tetragonal NbFePd6 in P4/mmm
functional: DFT-r2SCAN
plasma frequency: 2.10 eV
rms Fermi velocity: 2.77 ×10⁵ m/s
resistivity times mean free path: 34.8 ×10⁻¹⁶ Ω m²
lowest plasma frequency: 2.07 eV
highest plasma frequency: 2.16 eV
resistivity times mean free path along best axis: 29.7 ×10⁻¹⁶ Ω m²

rhombohedral Sc4Ni2PtAu in R-3m
functional: DFT-r2SCAN
plasma frequency: 4.74 eV
rms Fermi velocity: 5.15 ×10⁵ m/s
resistivity times mean free path: 12.0 ×10⁻¹⁶ Ω m²
lowest plasma frequency: 4.70 eV
highest plasma frequency: 4.76 eV
resistivity times mean free path along best axis: 11.8 ×10⁻¹⁶ Ω m²

Sr2CuAsN in P21/m
functional: DFT-r2SCAN
plasma frequency: 1.82 eV
rms Fermi velocity: 2.60 ×10⁵ m/s
resistivity times mean free path: 40.5 ×10⁻¹⁶ Ω m²
lowest plasma frequency: 0.52 eV
highest plasma frequency: 2.90 eV
resistivity times mean free path along best axis: 16.2 ×10⁻¹⁶ Ω m²

orthorhombic MgPd2As in Cmcm
functional: DFT-r2SCAN
plasma frequency: 4.52 eV
rms Fermi velocity: 6.51 ×10⁵ m/s
resistivity times mean free path: 16.6 ×10⁻¹⁶ Ω m²
lowest plasma frequency: 3.67 eV
highest plasma frequency: 5.37 eV
resistivity times mean free path along best axis: 12.6 ×10⁻¹⁶ Ω m²